DFT results

Cu6Pd (space group R-3m), silver dopant on a copper site (site 3 of 3), 1 in 24 | rMS-RPBEl (remark: doubtful: it includes the strain energy of another functional's geometry) | substitution energy 0.2 eV
ordered Cs0.2Rb0.8I (space group R-3m), barium dopant on a rubidium site (site 2 of 2), 1 in 12 | DFT (LDA) (remark: doubtful: it includes the strain energy of another functional's geometry) | substitution energy 0.9 eV
silver indium selenide (space group R-3m), zinc dopant on an indium site, 1 in 7 | DFT-HSE06 (remark: doubtful: it includes the strain energy of another functional's geometry) | substitution energy 0.9 eV
AuNi3Sr2Sb4 (space group C222), silicon dopant on an antimony site (site 1 of 3), 1 in 12 | DFT-r2SCAN | substitution energy 0.2 eV
rhombohedral barium cyanamide, lead dopant on a barium site, 1 in 12 | BEEF-vdW (remark: doubtful: it includes the strain energy of another functional's geometry) | substitution energy 3.9 eV
BiZn2ScO6 (space group R3), indium dopant on a zinc site (site 2 of 2), 1 in 8 | PET-OMat-S+D3(BJ) (machine-learned potential) | substitution energy -0.8 eV
Ti3Al4C6 (space group R-3m), hafnium dopant on a titanium site (site 2 of 2), 1 in 12 | MACE-MPA-0 (machine-learned potential) | substitution energy -0.5 eV
SnCaK2O4 (space group P2/m), sulfur dopant on an oxygen site (next to 1 Ca and 2 Sn), 1 in 16 | DFT-PBEsol | substitution energy 2.5 eV
Pd4ScAs2 (space group P42/mnm), silicon dopant on an arsenic site, 1 in 8 | PET-OMat-S (machine-learned potential) | substitution energy -0.7 eV
Ti6Ga2C (space group P-62m), Ta substituting for Ti (14-fold site), 1 in 18 | DFT-PBEsol | substitution energy 0.3 eV
ordered In0.125Ga0.875Se0.5S0.5 (space group Pm), bismuth dopant on a selenium site (site 3 of 4), 1 in 8 | r2SCAN+D3(BJ)-ATM | substitution energy 2.5 eV
aluminum (space group P4132), substitutional germanium impurity (site 1 of 2), 1 in 40 | r2SCAN-L (remark: doubtful: it includes the strain energy of another functional's geometry) | substitution energy 0.6 eV
Al2CaTe4 (space group Cccm), silicon dopant on an aluminum site, 1 in 12 | DFT-PBEsol | substitution energy 1.7 eV
Ta3B2 (space group P4/mbm), iron dopant on a tantalum site (12-fold site), 1 in 18 | r2SCAN+rVV10 | substitution energy 0.7 eV
Zr2Si (space group I4/mcm), Co substituting for Si, 1 in 8 | DFT-r2SCAN | substitution energy 2.6 eV
ordered Y2Si0.5Ge0.5S (space group I-4m2), phosphorus dopant on a germanium site, 1 in 4 | WC (remark: doubtful: it includes the strain energy of another functional's geometry) | substitution energy -1.8 eV
FePt2Ni (space group P4/mmm), Cd substituting for Ni, 1 in 8 | PET-OMat-S (machine-learned potential) | substitution energy 0.5 eV
chalcopyrite-type CuPN2, bismuth dopant on a phosphorus site, 1 in 8 | MACE-MPA-0 (machine-learned potential) | substitution energy 4.0 eV
BiIn2SbTe4 (space group P2/m), iodine dopant on a tellurium site (next to 2 Bi, 3 In and 1 Sb), 1 in 16 | DFT-PBEsol (remark: doubtful) | substitution energy 0.1 eV
Ca5SbP2 (space group Fmmm), tellurium dopant on a phosphorus site, 1 in 8 | DFT-HSE06 | substitution energy -0.1 eV
Al2Ta (space group Pnma), titanium dopant on a tantalum site, 1 in 8 | r2SCAN+rVV10 | substitution energy -0.5 eV
Al3Co2Nb (space group P4/mmm), cadmium dopant on an aluminum site (8-fold site), 1 in 12 | DFT-HSE06 | substitution energy 2.7 eV
KTaO3 (space group C2/m), Ge substituting for Ta, 1 in 6 | optB88-vdW (remark: doubtful: it includes the strain energy of another functional's geometry) | substitution energy 7.6 eV
Mo2TlO2Cl7 (space group P-1), antimony dopant on a molybdenum site (5-fold site), 1 in 8 | DFT (LDA) (remark: doubtful: it includes the strain energy of another functional's geometry) | substitution energy 4.7 eV